one additional F atom incorporated in an amorphous Ti42C17N41 matrix, in equilibrium with ideal F2(g), most favorable site 50% filled, mean across cells by PBEsol on rescaled r2SCAN geometries (remark: not checked against measurements; a site's energy may be too low, if the glass itself settled; a cell of the glass isn't fully settled; a most stable site has a host atom moved to another place, and a lower one may have been missed; the glass itself settled at a site, which makes this unsure; a learned potential made the glass) → decimal logarithm of the gas-phase pressure in bar at 25 °C -136.2, decimal logarithm of the gas-phase pressure in bar at 100 °C -107.1, decimal logarithm of the gas-phase pressure in bar at 400 °C -55.7
an extra N atom in amorphous TaC, mean over cells, most stable site half filled in equilibrium with ideal N2 gas by RPBE on rescaled r2SCAN geometries (remark: not checked against measurements; the glass itself settled at a site, which makes this unsure; a cell of the glass isn't fully settled; a most stable site has a host atom moved to another place, and a lower one may have been missed; a site's energy may be too low, if the glass itself settled; a learned potential made the glass) → decimal logarithm of the gas-phase pressure in bar at 25 °C -35.9, decimal logarithm of the gas-phase pressure in bar at 100 °C -26.9, decimal logarithm of the gas-phase pressure in bar at 400 °C -11.0
an extra F atom in amorphous Al60Ti40, mean over cells, most stable site half filled in equilibrium with ideal F2 gas by PBEsol on rescaled r2SCAN geometries (remark: not checked against measurements; a learned potential made the glass) → decimal logarithm of the gas-phase pressure in bar at 25 °C -108.8, decimal logarithm of the gas-phase pressure in bar at 100 °C -85.1, decimal logarithm of the gas-phase pressure in bar at 400 °C -43.3
one additional H atom incorporated in an amorphous Ti47N33O20 matrix, in equilibrium with ideal H2(g), most favorable site 50% filled, mean across cells by PBEsol on rescaled r2SCAN geometries (remark: not checked against measurements; a learned potential made the glass) → decimal logarithm of the gas-phase pressure in bar at 25 °C -13.1, decimal logarithm of the gas-phase pressure in bar at 100 °C -9.1, decimal logarithm of the gas-phase pressure in bar at 400 °C -1.9